Simulation summary

At the DFT-PBE level, Mg$_{2}$ZnCu$_{3}$ in R$\bar{3}$m shows a N(E) within ~0.2 eV of E$_{F}$ of 0.375 states/eV per atom.